First-principles data

formula & symmetry & case & method & remark & result \\
\hline
orthorhombic ordered Al2Hf0.5Ti0.5O5 & Amm2 & +2.4% biaxial strain in the (001) plane & r²SCAN & doubtful & electron effective mass 3.66 m₀ \\
Au5Ag6In3 & P3m1 & - & PBEsol & - & lattice constant a 2.990 Å; lattice parameter c 32.52 Å; ρ 13.03 g/cm^3; average distance from each atom to its closest neighbor 2.876 Å; shortest Ag–neighbor distance in the first coordination shell 2.840 Å; largest Ag–ligand distance in the first coordination shell 2.990 Å \\